Calculated properties

Calculations on the (1 0 0) face of IrMgGe (space group P4/nmm, #129) (10.2 Å slab) with PBEsol yield a vacuum work function of 4.35 eV.
With PBEsol, we obtain for the (10-10) surface of HfZr2 (space group P6/mmm) (12.9 Å film) a vacuum work function of 3.37 eV.
With r2SCAN, we obtain for a (001)-cut slab of Nb8TaTi2 (approximately 12 Å thick, indexed in the ordered unit cell, with Sc on the outermost Nb sites) a vacuum work function of 3.00 eV.
Calculations on the (11-20) surface of Pt4Cu3Al3 (space group P3m1) (6.2 Å film) with r2SCAN+SOC yield a vacuum work function of 4.79 eV.
With PBEsol, we obtain for the (100) surface of GaAl3BAs5 (space group Imm2) (5.8 Å film) (remark: doubtful) a vacuum work function of 5.09 eV.
With HSE12s, we obtain for the (1 0 0) face of Ti2HfSi2 (space group P4/mbm, #127) (3.4 Å slab) a vacuum work function of 4.04 eV.
With r2SCAN, we obtain for the (0 0 1) face of VGe (space group P2_13, #198) (7.2 Å slab) a vacuum work function of 4.30 eV.
With optB88-vdW, we obtain for the (10-10) face of Ga3RhSc2 (space group P6_3/mmc, #194) (13.6 Å slab) a vacuum work function of 3.69 eV.